First-principles data

Q: What does r2SCAN+rVV10 give for the band of the symmetric Hf-Cl stretch of Cl bonded to Hf (one mode per cell) at the reacting site after the step O-H* + HfCl4 → O-HfCl3* + HCl on SiO2 (amorphous, dried, strained and exposed Si sites, 1.4 free OH/nm²) (computational cell 1.5 nm² in area) (remark: such values missed their lab check in r2SCAN+rVV10; one small patch, and a learned potential made the glass; the product may have lower forms)?
A: The harmonic frequency ω is 379 cm-1.